Compound; System; Theory; Remark; Result
gallium nitride; niobium-on-gallium substitution (Nb_Ga), charge 0, spin 1, about C3v symmetry, nucleus: Nb with 4 N at 2.06 to 2.16 Å, part of the defect and with the most spin; PBEsol on HSE06 geometries; "transition-metal guests' couplings missed their lab check; much of the isotropic part may be the PAW potential's error; the PAW potential put a test molecule's isotropic part far off; the orbital term is left out, and may be large"; A_iso(⁹³Nb) -86.8 MHz
theta-aluminum oxide; complex of a hafnium-on-aluminum substitution and a gallium-on-aluminum substitution (Hf_Al–Ga_Al), ground-state configuration in each charge state; DFT-HSE06; not checked against measurements; "lowest eigenvalue of the elastic dipole tensor in charge state +1, with the Fermi level at the VBM (positive for lattice expansion) 14.7 eV; median eigenvalue of P_ij for q = +1 and E_F = E_v (positive = lattice expansion) 17.5 eV; maximum eigenvalue of the elastic dipole tensor P_ij for q = +1 and E_F = E_VBM (positive = expansive) 19.3 eV"
reaction H2* → 2 H* on Ru(10-15) precovered with 1.2 cymene per nm²; 1.69 nm² cell, cymene: p-cymene; RPBE//rev-vdW-DF2; -; "activation barrier for the back reaction starting from separately adsorbed products 1.07 eV; saddle-point energy with respect to the gaseous reactant -0.41 eV"
a bilayer of GaSe-type Ga2SSe (S-Ga-Ga-Se from the bottom) on GaS with its upper layer shifted 5/12 of the cell's long diagonal from AbbA AccA stacking; sites lettered from the bottom, anions in capitals, strained to a common lattice, AbbA BaaB is at 1/3; r2SCAN+rVV10; not checked against measurements; "total energy relative to AbbA BaaB stacking 7.90 meV per unit cell; vdW gap d_vdW (atomic plane to atomic plane) 3.255 Å; electrostatic potential difference (vacuum above minus vacuum below) 214.1 mV"